rhombohedral OsPbF6 [R-3, rhombohedral] by MACE-MPA-0 (machine-learned potential) → polycrystalline shear modulus in the Voigt-Reuss-Hill approximation 8.49 GPa, Young's modulus (Voigt–Reuss–Hill average) 20.33 GPa, C11 22.83 GPa, C12 -0.02 GPa, C13 7.67 GPa, C33 27.91 GPa
Sr3Ti2GeO9 [P-3m1] by PBEsol → polycrystalline shear modulus in the Voigt-Reuss-Hill approximation 119.2 GPa, Young's modulus (Voigt–Reuss–Hill average) 294.7 GPa, C11 348.1 GPa, C12 107.7 GPa, C13 103.1 GPa
orthorhombic SnAg2S2Te [Cmc21, orthorhombic] by SevenNet-0+D3(BJ) (machine-learned potential) → polycrystalline shear modulus in the Voigt-Reuss-Hill approximation 4.27 GPa, Young's modulus (Voigt–Reuss–Hill average) 12.45 GPa, Γ-point frequency of the computational cell's topmost phonon branch 315.2 1/cm, isotropic Poisson ratio (VRH) 0.459, longitudinal wave velocity of the polycrystalline aggregate 3.238 km/s, polycrystalline transverse sound velocity 0.887 km/s
tetragonal ZnLiKSe2 [I-4m2, tetragonal] by PET-OMat-S (machine-learned potential) → polycrystalline shear modulus in the Voigt-Reuss-Hill approximation 11.65 GPa, Young's modulus (Voigt–Reuss–Hill average) 30.64 GPa, C11 65.97 GPa, C12 9.19 GPa, C13 12.93 GPa, C33 47.36 GPa
Cs2KRbPt2C4 [Cm] by PET-OMat-S (machine-learned potential) → polycrystalline shear modulus in the Voigt-Reuss-Hill approximation 15.51 GPa, Young's modulus (Voigt–Reuss–Hill average) 40.62 GPa, Γ-point frequency of the computational cell's topmost phonon branch 1793 1/cm, enthalpy of mixing ΔH_mix from the P3m1 end members CsRbPtC2 and CsKPtC2 -0.272 meV per atom, isotropic Poisson ratio (VRH) 0.309, longitudinal wave velocity of the polycrystalline aggregate 3.390 km/s
tetragonal BiNa2KO4 [I-42m, tetragonal] by PET-OMAD-S (machine-learned potential) → polycrystalline shear modulus in the Voigt-Reuss-Hill approximation 13.38 GPa, Young's modulus (Voigt–Reuss–Hill average) 35.55 GPa, C11 84.60 GPa, C12 23.99 GPa, C13 24.50 GPa, C33 32.16 GPa
orthorhombic Ga3Au6NbTa2 [Cmmm, orthorhombic] by MACE-MPA-0 (machine-learned potential) (remark: doubtful: the cell is unstable against strain in DFT) → polycrystalline shear modulus in the Voigt-Reuss-Hill approximation 16.24 GPa, Young's modulus (Voigt–Reuss–Hill average) 46.65 GPa, isotropic Poisson ratio (VRH) 0.437, longitudinal wave velocity of the polycrystalline aggregate 3.116 km/s, polycrystalline transverse sound velocity 1.045 km/s, Debye temperature from elastic constants 137.2 K
orthorhombic SnSi5 [Cmc21, orthorhombic] by PBEsol → polycrystalline shear modulus in the Voigt-Reuss-Hill approximation 37.19 GPa, Young's modulus (Voigt–Reuss–Hill average) 94.79 GPa, isotropic Poisson ratio (VRH) 0.275, H_V (empirical estimate) 5.615 GPa, longitudinal wave velocity of the polycrystalline aggregate 6.270 km/s
FeMo5Ge2 [P-4m2] by PET-OMat-S (machine-learned potential) → polycrystalline shear modulus in the Voigt-Reuss-Hill approximation 92.12 GPa, Young's modulus (Voigt–Reuss–Hill average) 242.5 GPa, Γ-point frequency of the computational cell's topmost phonon branch 282.3 1/cm, enthalpy of mixing ΔH_mix from the Pm-3n end members Fe3Ge and Mo3Ge 88.85 meV per atom, isotropic Poisson ratio (VRH) 0.316, longitudinal wave velocity of the polycrystalline aggregate 5.957 km/s
tetragonal AlHg2CuSe4 [I-4, tetragonal] by PET-MAD-S 1.6 (machine-learned potential) → polycrystalline shear modulus in the Voigt-Reuss-Hill approximation 18.56 GPa, Young's modulus (Voigt–Reuss–Hill average) 50.16 GPa, C11 70.77 GPa, C12 49.48 GPa, C13 48.81 GPa, C33 69.51 GPa
glaserite-type Mo2NaCs3O8 by PET-OMAD-S (machine-learned potential) → polycrystalline shear modulus in the Voigt-Reuss-Hill approximation 12.15 GPa, Young's modulus (Voigt–Reuss–Hill average) 31.42 GPa, C11 42.67 GPa, C12 20.54 GPa, C13 8.70 GPa, C33 67.05 GPa
orthorhombic Zr3TaCN3 [Pmm2, orthorhombic] by PET-OMat-S (machine-learned potential) → polycrystalline shear modulus in the Voigt-Reuss-Hill approximation 136.3 GPa, Young's modulus (Voigt–Reuss–Hill average) 346.5 GPa, isotropic Poisson ratio (VRH) 0.271, longitudinal wave velocity of the polycrystalline aggregate 7.005 km/s, polycrystalline transverse sound velocity 3.928 km/s, Debye temperature from elastic constants 569.3 K
tetragonal Cu8Ru [I4/mmm, tetragonal] by GFN1-xTB (tight binding) → polycrystalline shear modulus in the Voigt-Reuss-Hill approximation 20.77 GPa, Young's modulus (Voigt–Reuss–Hill average) 57.22 GPa, C11 104.3 GPa, C12 54.87 GPa, C13 72.87 GPa, C33 92.86 GPa
tetragonal In4CuNi2 [I4/mmm, tetragonal] by PBEsol → polycrystalline shear modulus in the Voigt-Reuss-Hill approximation 44.36 GPa, Young's modulus (Voigt–Reuss–Hill average) 116.8 GPa, C11 146.1 GPa, C12 86.14 GPa, C13 85.43 GPa, C33 151.2 GPa
tetragonal Fe2CdSiP [I4mm, tetragonal] by MACE-MPA-0 (machine-learned potential) → polycrystalline shear modulus in the Voigt-Reuss-Hill approximation 28.90 GPa, Young's modulus (Voigt–Reuss–Hill average) 80.62 GPa, C11 206.9 GPa, C12 107.3 GPa, C13 88.89 GPa, C33 174.8 GPa
triclinic In2AlYF8 [P-1, triclinic] by PET-MAD-S 1.6 (machine-learned potential) → polycrystalline shear modulus in the Voigt-Reuss-Hill approximation 18.63 GPa, Young's modulus (Voigt–Reuss–Hill average) 45.64 GPa, Γ-point frequency of the computational cell's topmost phonon branch 585.7 1/cm, isotropic Poisson ratio (VRH) 0.225, longitudinal wave velocity of the polycrystalline aggregate 3.451 km/s, polycrystalline transverse sound velocity 2.056 km/s
cubic PdTiBa2O6 [Fm-3m, cubic] by PET-OMat-S+D3(BJ) (machine-learned potential) → polycrystalline shear modulus in the Voigt-Reuss-Hill approximation 88.94 GPa, Young's modulus (Voigt–Reuss–Hill average) 222.6 GPa, C11 254.2 GPa, C12 96.78 GPa, C44 96.49 GPa, isotropic Poisson ratio (VRH) 0.251
2H-GaCuO2 [P63/mmc, hexagonal] by PET-OMAD-S (machine-learned potential) → polycrystalline shear modulus in the Voigt-Reuss-Hill approximation 55.42 GPa, Young's modulus (Voigt–Reuss–Hill average) 149.3 GPa, ΔE (vs. R-3m phase) 0.16 meV per atom, isotropic Poisson ratio (VRH) 0.347, longitudinal wave velocity of the polycrystalline aggregate 6.130 km/s, polycrystalline transverse sound velocity 2.968 km/s
monoclinic As2SSe2 [C2/m, monoclinic] by MACE-MPA-0+D3(BJ) (machine-learned potential) → polycrystalline shear modulus in the Voigt-Reuss-Hill approximation 15.33 GPa, Young's modulus (Voigt–Reuss–Hill average) 37.48 GPa, isotropic Poisson ratio (VRH) 0.222
TaAg2Al3 [P4mm] by MACE-MPA-0 (machine-learned potential) (remark: doubtful: the cell is unstable against strain in DFT) → polycrystalline shear modulus in the Voigt-Reuss-Hill approximation 26.85 GPa, Young's modulus (Voigt–Reuss–Hill average) 74.52 GPa, C11 183.3 GPa, C12 73.38 GPa, C13 85.05 GPa, C33 144.1 GPa
orthorhombic Al3CuRu2 [Cmmm, orthorhombic] by SevenNet-l3i5 (machine-learned potential) → polycrystalline shear modulus in the Voigt-Reuss-Hill approximation 63.46 GPa, Young's modulus (Voigt–Reuss–Hill average) 170.9 GPa, isotropic Poisson ratio (VRH) 0.346, longitudinal wave velocity of the polycrystalline aggregate 6.149 km/s, polycrystalline transverse sound velocity 2.982 km/s, Debye temperature from elastic constants 419.6 K
RuPtAl2 [P4/mmm] by PET-MAD-S 1.6 (machine-learned potential) → polycrystalline shear modulus in the Voigt-Reuss-Hill approximation 112.2 GPa, Young's modulus (Voigt–Reuss–Hill average) 282.1 GPa, C11 342.2 GPa, C12 115.7 GPa, C13 133.7 GPa, C33 295.1 GPa
tetragonal AlAuS2 [P42/m, tetragonal] by MACE-MPA-0 (machine-learned potential) → polycrystalline shear modulus in the Voigt-Reuss-Hill approximation 6.46 GPa, Young's modulus (Voigt–Reuss–Hill average) 15.17 GPa, C11 13.94 GPa, C12 -4.29 GPa, C13 4.76 GPa, C33 57.80 GPa
cubic Ni7Mn [Fm-3m, cubic] by MACE-MPA-0 (machine-learned potential) → polycrystalline shear modulus in the Voigt-Reuss-Hill approximation 95.82 GPa, Young's modulus (Voigt–Reuss–Hill average) 247.6 GPa, C11 280.3 GPa, C12 157.0 GPa, C44 128.8 GPa, isotropic Poisson ratio (VRH) 0.292
cubic Cs3OI [Pm-3m, cubic] by PET-MAD-S 1.6 (machine-learned potential) → polycrystalline shear modulus in the Voigt-Reuss-Hill approximation 9.46 GPa, Young's modulus (Voigt–Reuss–Hill average) 24.10 GPa, C11 40.47 GPa, C12 6.41 GPa, C44 6.24 GPa, isotropic Poisson ratio (VRH) 0.274
monoclinic Mg3PBrI2 [Pm, monoclinic] by PBEsol → polycrystalline shear modulus in the Voigt-Reuss-Hill approximation 7.80 GPa, Young's modulus (Voigt–Reuss–Hill average) 20.49 GPa, isotropic Poisson ratio (VRH) 0.314, longitudinal wave velocity of the polycrystalline aggregate 2.996 km/s, polycrystalline transverse sound velocity 1.561 km/s
tetragonal Cu3AsTe4 [I-42m, tetragonal] by PET-OMat-S (machine-learned potential) → polycrystalline shear modulus in the Voigt-Reuss-Hill approximation 15.40 GPa, Young's modulus (Voigt–Reuss–Hill average) 42.10 GPa, C11 68.11 GPa, C12 46.35 GPa, C13 45.24 GPa, C33 63.43 GPa
tetragonal ZnMgTi2Sc4N2 [I4/mmm, tetragonal] by PET-OMat-S (machine-learned potential) → polycrystalline shear modulus in the Voigt-Reuss-Hill approximation 75.11 GPa, Young's modulus (Voigt–Reuss–Hill average) 182.6 GPa, Γ-point frequency of the computational cell's topmost phonon branch 515.0 1/cm, isotropic Poisson ratio (VRH) 0.216, longitudinal wave velocity of the polycrystalline aggregate 7.245 km/s, polycrystalline transverse sound velocity 4.363 km/s
CaMg3Rh4N4 [I-42m] by PET-MAD-S 1.6 (machine-learned potential) → polycrystalline shear modulus in the Voigt-Reuss-Hill approximation 54.60 GPa, Young's modulus (Voigt–Reuss–Hill average) 146.0 GPa, Γ-point frequency of the computational cell's topmost phonon branch 903.4 1/cm, enthalpy of mixing ΔH_mix from the P42/mmc end members CaRhN and MgRhN -2.795 meV per atom, isotropic Poisson ratio (VRH) 0.337
LaBiO2Cl2 [P4mm] by PET-OMAD-S (machine-learned potential) → polycrystalline shear modulus in the Voigt-Reuss-Hill approximation 25.09 GPa, Young's modulus (Voigt–Reuss–Hill average) 65.31 GPa, C11 105.1 GPa, C12 26.96 GPa, C13 49.07 GPa, C33 53.34 GPa
tetragonal GaB2As2Sb [I-4m2, tetragonal] by PET-OMAD-S (machine-learned potential) → polycrystalline shear modulus in the Voigt-Reuss-Hill approximation 59.81 GPa, Young's modulus (Voigt–Reuss–Hill average) 148.0 GPa, C11 180.4 GPa, C12 32.65 GPa, C13 63.84 GPa, C33 165.2 GPa
hexagonal Rb3AsO4 [P63, hexagonal] by SevenNet-0 (machine-learned potential) → polycrystalline shear modulus in the Voigt-Reuss-Hill approximation 2.59 GPa, Young's modulus (Voigt–Reuss–Hill average) 7.03 GPa, C11 8.35 GPa, C12 7.43 GPa, C13 12.49 GPa, C33 24.09 GPa